Simulation summary

Compound; Symmetry; Case; Method; Remark; Energy of substitution [eV]
trigonal ordered Sc0.5Al0.5N; P3m1, trigonal; C substituting for N (site 2 of 6), 1 in 18; DFT-LDA; doubtful: it includes the strain energy of another functional's geometry; 5.69